Computed values

At the r²SCAN+rVV10 level, zinc blende GaN with Sb on 16.7% of the cation sites (stress-free, one quasi-random Ga40Sb8N48 cell) shows an average Bader charge of Ga of 1.64 e, an average Bader charge of Sb of 1.52 e and an average Bader charge of N of -1.62 e. According to r²SCAN+rVV10, orthorhombic antipolar ZrO2 (space group No. 61, Pbca) containing gallium on 6.25% of its cation sites and charge-balancing oxygen vacancies on 1.56% of its O sites (epitaxially strained to the (001) plane of the polar phase at +1% biaxial strain, in its own lowest-energy orientation, single Zr30Ga2O63 SQS) has an average Bader charge of Ga of 2.00 e, an average Bader charge of Zr of 2.69 e and an average Bader charge of O of -1.34 e.